Calculated properties

| Compound | Symmetry | Theory | K0 [GPa] |
|---|---|---|---|
| Sr3AgSn3 | No. 12 | r2SCAN | 39 |